Simulation summary

ordered Ge0.3125Si0.6875 (space group No. 6), (001) biaxial strain, ε_∥ = +1%, ε_⊥ = 0 / PBE+rVV10L / m_e* 0.27 m₀